Computed values

Crystal  Symmetry  Case  lab value  Theory  Remark  Result
monoclinic GeS<sub>3</sub>  C2  -  -  r2SCAN+rVV10  -  cell volume per atom 24.3 Å3/atom
trigonal YGeO<sub>3</sub>  P-31m  -  -  DFT-r2SCAN  -  magnetic moment per atom 0.00 Bohr magnetons per atom
Ba2La2NbAs5  I4/mmm  -  -  DFT-r2SCAN  -  cell volume per atom 29.7 Å3/atom
GdAlO2  R-3m  -  -  DFT-r2SCAN  -  ρ<sub>calc</sub> 5.60 g/cm3; energy relative to competing phases 295 meV/atom; cohesive energy 6.13 eV/atom; density of states at the Fermi energy 0.09 per eV per atom
trigonal CrMnZnTe<sub>3</sub>  P3m1  -  -  r2SCAN+rVV10  -  cell volume per atom 25.5 Å3/atom
monoclinic AuFeSi<sub>2</sub>  Cc  -  -  DFT-r2SCAN  -  magnetic moment per atom 0.00 Bohr magnetons per atom
Cu2ReCl6  P-3  -  -  r2SCAN+rVV10  -  spin-spiral energy gain over the lowest collinear state 1.6 meV per magnetic atom; spin-spiral rotation angle per unit length 497 ° per nm; real-space periodicity of the spiral magnetic order 7 Å; angular deviation δθ from collinearity for the nearest twisted spin pair in the magnetic spiral 60 deg
hexagonal Mo<sub>2</sub>AlFeNa<sub>2</sub>O<sub>10</sub>  P-6m2  transition: Néel  -  HSE06 fit to orders  -  paramagnetic Curie temperature θ<sub>p</sub> by energy-mapping analysis with HSE06 -1237 K
monoclinic ZnCuSrF<sub>7</sub>  P2<sub>1</sub>/c  -  -  DFT-HSE06  -  largest site-resolved magnetic moment 1.29 Bohr magnetons; saturation magnetization 0.00 T; energy of the lowest non-ferromagnetic order relative to the ferromagnetic state -1 meV per magnetic atom
hexagonal GaVTi  P6<sub>3</sub>/mmc  (11-20)-oriented surface  -  DFT-PBEsol  -  work function φ 4.72 eV
In4SnSb2Se  I-42m  -  -  r2SCAN+rVV10  -  rigidity modulus 20 GPa; modulus of elasticity 51 GPa
monoclinic AlGeTaO6  P2/c  -  -  r2SCAN+U  -  ρ<sub>calc</sub> 6.78 g/cm3
cubic GaCo<sub>2</sub>Li  Fm-3m  no spin  -  DFT-r2SCAN  -  heat of formation 0.12 eV/atom
rhombohedral Co<sub>2</sub>Fe<sub>2</sub>Ge  R-3m  -  -  DFT-r2SCAN  -  heat of formation -0.13 eV/atom
tetragonal Ga<sub>2</sub>ZnSiO<sub>6</sub>  P4<sub>2</sub>/nmc  -  -  DFT-r2SCAN  -  heat of formation -2.24 eV/atom
tetragonal BaO  P4<sub>2</sub>/mnm  -  BaO (rocksalt, Fm-3m): band gap = 4.0 eV  an optimally tuned hybrid with spin-orbit coupling  -  computed bandgap energy 3.71 eV
YScHfSe5  C2/m  -  -  r2SCAN+rVV10  -  ρ<sub>calc</sub> 5.71 g/cm3; energy relative to competing phases 51 meV/atom; cohesive energy 5.43 eV/atom
tetragonal KAgMnTe2  P4/nmm  -  -  r2SCAN+rVV10  -  ρ<sub>calc</sub> 5.14 g/cm3; energy relative to competing phases 80 meV/atom; cohesive energy 3.14 eV/atom; density of states at the Fermi energy 0.42 per eV per atom
rhombohedral Cr<sub>6</sub>GaCu<sub>7</sub>O<sub>14</sub>  R-3  -  -  r2SCAN+U  the magnetic order is undecided  magnetic moment per atom 0.00 Bohr magnetons per atom
monoclinic RuZrO<sub>4</sub>  P2<sub>1</sub>/c  -  -  DFT-r2SCAN  -  heat of formation -2.40 eV/atom
cubic Mn<sub>6</sub>TaTi  Fm-3m  (100)-oriented surface  -  DFT-r2SCAN  -  surface energy γ 1.80 J/m^2
BiAuHfTe4  Cm  no spin  -  r2SCAN+rVV10  -  cell volume per atom 31.7 Å3/atom
orthorhombic FeLa<sub>2</sub>S<sub>4</sub>  Pnma  -  -  r2SCAN+rVV10  -  magnetic moment per atom 0.00 Bohr magnetons per atom
Zr2NiAs2  P63/mmc  (10-13) surface, no spin  -  DFT-r2SCAN  -  surface energy γ 1.52 J/m^2